Computed values

[PW6B95-D3(BJ)//ωB97X-D3(BJ)] gas-phase oxidative addition WCp2 + HF → WHCp2F (remark: the same calculation in ωB97M-V missed its lab check on transition metals' reaction enthalpies; strong spin-orbit coupling is left out): H(products) − H(reactants) at 298 K = -192.7 kJ mol⁻¹
[HISS] P occupying a lattice site of Si with additional H near the interface between a film of Al2O3 and its Si(001) substrate, at a depth of 3.2 Å in Si, measured from interface 1 between its upper (001) face and Al2O3 (remark: one site in one model; a metastable level in HSE06; the passivant doesn't stay bonded at the defect; the same calculation in HSE06 missed its lab check): E_t − E_v (+2/+1), Si = 0.35 eV, E_t − E_v (+1/0), Si = 0.18 eV
[HSE06 at r2SCAN's lattice] indium(III) phosphide, complex formed by Be at the In position and Si at the In position, charge state 0, Cs symmetry (remark: further local modes may be missing; the cell may be too small): average distance between the defect Be and its 3 neighbouring P atoms in a supercell of 64 lattice sites sampled at a single k-point = 2.265 angstrom, average distance between the defect Si and its 4 neighbouring P atoms in a supercell of 64 lattice sites sampled at a single k-point = 2.327 angstrom
[r2SCAN molecular dynamics] bare amorphous Al2O3, one impact of a neutral 35 eV Ar atom, incident along the normal, aimed at a point 0.1 Å from the highest atom, which is O, on a line that passes 0.10 Å from O at the top and 1.49 Å from Al 0.5 Å below the top, slab at 0 K (remark: not checked against measurements; the total energy wasn't well conserved; one trajectory, not a mean; a learned potential made the glass): kinetic energy of the scattered Ar = 0.74 eV, final-to-initial energy ratio of scattered Ar = 2.1 %
[ωB97M-V/SMD//B3LYP-D4] TS1 for In-As hydrolysis of In(OH)2(H2O)-AsH2 (InAs cluster model) in water, no further explicit waters, etchant at 1 mol/L, hydrolysis; at this point: 2 H transfers: WBI(In–As_leaving) = 0.73, IAO atomic charge at the In centre = 1.42 e, IAO partial charge of the leaving arsenic atom = 0.04 e
[r2SCAN] a-In-Zn-O (cation ratio In:Zn = 5:1), In atom (bonded to 5 O; 3.91 Å from the defect) at an O vacancy holding one H (charge -1; as H on metal; the missing O was bonded to 3 In; nearest metals In at 1.7 Å, In at 1.9 Å, In at 2.3 Å, Zn at 3.0 Å and In at 3.8 Å) (remark: such values missed their lab check, which had only other elements; a learned potential made the glass; it may ionize in a larger cell; metals trap two of the electrons, and in HSE06 such forms are almost never as stable as charge +1): ¹¹⁵In quadrupolar coupling constant C_Q = 175 MHz, asymmetry parameter of the nuclear quadrupole interaction = 0.65
[PBEsol] polar o-phase of ZrO2 (Pca2₁), film orientation (101), biaxial strain +1%, switching mode uniform, path via tetragonal (remark: the same calculation in r2SCAN+rVV10 missed its lab check; real films switch at far lower fields): intrinsic switching field from the maximum slope of the energy path, forward = 10.0 MV/cm, homogeneous-switching coercive field from the path's steepest slope, backward = 10.0 MV/cm
[rev-vdW-DF2//r2SCAN+rVV10] CuCl(110), reaction Cu(THF)* + Cl* → Cu vacancy + CuCl(THF)(g) at a top Cu atom (originally bonded to 3 Cl), 1.60 nm² cell (remark: not checked against measurements; the whole slab distorted, so it may not be the real surface): energy cost of releasing the etch product from the surface into the gas phase = 1.78 eV
[rev-vdW-DF2] a bilayer of SnSSe (S-Sn-Se from the bottom) on ZrS2 midway between AbC AbC and AbC BcA stacking, sites lettered from the bottom, anions in capitals, strained to a common lattice (remark: not checked against measurements): electrostatic potential step Δφ across the slab (vacuum above minus below) = 300.3 mV
[r2SCAN-D4//ωB97X-D3(BJ)] the reactant complex of the gas-phase reaction Ru(C2H5)Cp(CO)2 + Si(CH3)(OSiH3)3 → Ru(CH3)Cp(CO)2 + Si(OSiH3)3(CH2CH3), singlet; second reactant: a molecular model of a methyl; surface modeled: a low-k organosilicate (remark: not checked against measurements): H − H(separated reactants) at 298 K = -22.9 kJ mol⁻¹
[PBEsol ΔSCF on r2SCAN+rVV10 geometries] bare, unpassivated (111) Cu2O, C atom (in C11H19O2; bonded to 4 C; one of 2 alike) of reacted 2,2,6,6-tetramethyl-3,5-heptanedione (enol) (split into C11H19O2 (on Cu) and H (on O)), surface concentration Γ = 0.81 nm⁻² (remark: its lab check passed, but had no case like this; another termination may be more stable; the surface is metastable, as it has a lower form; includes a rearrangement of the slab; other products may be lower): C 1s binding energy (referenced to the vacuum level of the adsorbate-free surface, calibrated to one measured line) = 290.67 eV
[PBEsol on HSE06 geometries] monoclinic HfO2(001)/amorphous SiO2 stack, O vacancy (charge +2; 6.2 Å into the amorphous SiO2 from the interface; nearest its centre are Si at 2.1 Å, O at 2.3 Å and O at 2.5 Å) in a stack (remark: atoms' shifts narrowly missed their lab check; one small model of the interface; includes a wider rearrangement of the stack; atoms move off their sites): change in initial-state O 1s binding energy caused by the defect at one atom 3.6 Å from its centre = 0.55 eV, average initial-state O 1s BE shift due to the defect for 2 atoms 3.8 Å from its center = 0.45 eV, change in initial-state Si 2p binding energy caused by the defect at one atom 3.9 Å from its centre = 0.17 eV, change in initial-state O 1s binding energy caused by the defect at one atom 3.9 Å from its centre = 0.29 eV
[r2SCAN] gallium(III) nitride, complex formed by B at the Ga position and a Ga vacancy defect, most favourable atomic arrangement for each defect charge (remark: the spin is unsure; not checked against measurements): lowest principal elastic dipole moment at charge 0 (positive sign: defect expands the lattice) = -15.2 eV, middle principal value of the elastic dipole tensor P_ij at q = 0 (positive = expands the crystal) = -14.4 eV, largest principal value of the elastic dipole tensor in charge state 0 (positive for lattice expansion) = -8.5 eV
[PBEsol] hydroxylated α-cristobalite SiO2(101) (single silanols, 4.9 OH/nm²), band of the torsion of OH bonded to Si (one mode per cell) at the reacting site after the step Ge-O-H* + HfCl4 → Ge-O-HfCl3* + HCl (earlier: GeCl4 binds at O-H and loses Cl as HCl, then H2O replaces the grafted group's Cl with OH, releasing HCl (three times)), lateral cell size 1.6 nm² (remark: not checked against measurements; the product may have lower forms; less sure, as it couples to atoms that were held): I_IR per cell (E ⊥ surface) = 2.9 km/mol
[RPBE//rev-vdW-DF2] reaction AlH3(N(CH3)3)* → AlH2(N(CH3)3)* + H* on Al/Ni-terminated NiAl(110) precovered with 2.4 dmap per nm², 1.64 nm² cell, dmap: 1-dimethylamino-2-propoxide (remark: the layer has a lower arrangement that the search missed): E_TS − E_IS, with the adsorbed reactant as initial state = 0.07 eV
[LC-ωPBE-D3(BJ)/SMD//B3LYP-D4] the aqueous cleavage of the Sn-O bond of Sn(OH)3-OSn(OH)3 (a cluster model of SnO2) by H3PO4, 4 further explicit waters, etchant at 1 mol/L, a path on which the metal first binds the new group (remark: this method missed its lab check; rough, as its top isn't a saddle; the metal has fewer neighbors than in many solids, so may react far more easily than its film; the metal may hold too few waters; ωB97M-V's barriers on metals are below measured ones; forms with a further bridge, which can be much lower, were left out): overall free-energy barrier ΔG‡ (25 °C, largest climb from the reactants or any earlier minimum) = 41.4 kJ mol⁻¹, log10 of the reaction rate per bond in 1/s from the Eyring equation at 25 °C with 1 M etchant = 5.5
[HSE06 (partly with r2SCAN force constants) + T-matrix and Boltzmann transport] 3C-SiC (space group F-43m), Cr on C's site, charge +2, 2 unpaired electrons, Cr relaxed off the site, like an interstitial beside a vacancy, no free-carrier scattering, 1e20 defects/cm³ (remark: the same calculation in r2SCAN missed its lab check on dopants that give free carriers; the defect's scattering is probably a little low; leaves out scattering by the defect's spin or reorientation; may not be converged in the phonon mesh; from a small supercell, whose images affect the defect strongly; the force constants are rough): lattice thermal conductivity (LTC) at T = 200 K = 208 W/(m·K), lattice thermal conductivity (LTC) at T = 400 K = 132 W/(m·K), lattice thermal conductivity (LTC) at T = 600 K = 101 W/(m·K)
[ωB97M-V//r2SCAN+rVV10] ScF3(100) at its fivefold site, ligand transfer F* + AlCl(CH3)2 → CH3* + AlFCl(CH3), which hands CH3 to a top Sc atom (originally bonded to 5 F; already with 2 CH3 in place of as many F), 1.62 nm² cell (remark: not checked against measurements; other bonds change too; the product has a lower form): energy of the separated products relative to the separated reactants = 1.37 eV, product desorption energy = 1.15 eV
[TASK on r2SCAN geometries] Zn2SnO4 (P4122) doped with 1.5×10^21 cm^-3 Ti on Zn sites (6.25% substitution), charge-neutral periodic doping, site bonded to 6 oxygen atoms, cell fixed to the undoped r2SCAN lattice, dopant site symmetry 2, no spin-orbit interaction (remark: not checked against measurements): doping-induced valence-band-edge shift ΔE_v for the lowest split component (majority spin) = -0.422 eV, spectral weight carried by the lowest level split from the top of the valence band, for majority spin = 11 %, shift due to doping of the second-lowest majority-spin level arising from the splitting of the valence band maximum (VBM) = -0.085 eV, majority-spin spectral weight of the second-lowest VBM sublevel = 43 %, energy shift on doping of the third-lowest valence-band-edge state, majority spin = 0.005 eV, spectral weight of the third-lowest component of the split valence band edge, spin majority = 31 %
[r2SCAN ΔSCF on r2SCAN+rVV10 geometries] bare Cu(111) slab, C atom (bonded to H and 2 C; one of 5 alike) of intact adsorbed SiPh(OMe)3, surface concentration Γ = 0.67 nm⁻² (remark: its lab check passed, but had no case like this): E_B(C 1s) (E_F = 0, calibrated to one experimental line) = 284.35 eV
[rev-vdW-DF2] hydroxylated (0001) surface of hexagonal La2O3 with 10.0 OH groups per square nanometer, band of the Hf-O stretch of OH bonded to Hf and two La (mixed with the skeletal bend at La bonded to eight O; bend of OH bonded to three La; one mode per cell) at the reacting site before the step O-H* + O-HfCl3* → (O)2HfCl2* + HCl (earlier: HfCl4 binds at O-H and loses Cl as HCl), lateral cell size 1.2 nm² (remark: one of several forms of this termination): average length of the stretching bonds = 2.114 angstrom
[HSE06 on r2SCAN geometries] amorphous In-Ga-Zn-O (In:Ga:Zn = 5:1:6), O atom (bonded to 2 In and 2 Zn; 3.59 Å from the defect) (the lower in coupling of 2 such) at interstitial H (charge -1; as a hydroxyl; nearest metals Zn at 2.3 Å, Zn at 2.4 Å, Zn at 2.5 Å, In at 2.5 Å and Zn at 2.8 Å) (remark: such values missed their lab check; a learned potential made the glass; it may ionize in a larger cell; metals trap two of the electrons, and in HSE06 such forms are almost never as stable as charge +1; the sign means little, as η is near 1): ¹⁷O quadrupole coupling C_Q (eQV_zz/h) = -2.82 MHz
[r2SCAN] a-In-Zn-O (cation ratio In:Zn = 2:1), In atom (bonded to 5 O; 3.55 Å from the defect) at interstitial H (charge -1; as H on metal; nearest metals In at 1.8 Å, In at 1.8 Å, In at 3.2 Å, In at 3.5 Å and In at 3.6 Å) (remark: such values missed their lab check, which had only other elements; a learned potential made the glass; usually not the lowest form at this charge; includes a lasting rearrangement of the glass): ¹¹⁵In quadrupolar coupling constant C_Q = 106 MHz, asymmetry parameter of the nuclear quadrupole interaction = 0.60
[r2SCAN+rVV10] clean (110) surface of rutile-phase GeO2 following HF adsorption to a coverage of 2.8 molecules/nm², lateral cell area of 1.07 nm² (remark: from a provisional projection; sensitive to the slab's thickness): initial mean ICOHP of intact Ge–O backbonds, surface Ge later bonded to 1 added F = -6.25 eV, average Ge-O back-bond ICOHP after surface modification (unbroken bonds, surface Ge with 1 added F) = -5.38 eV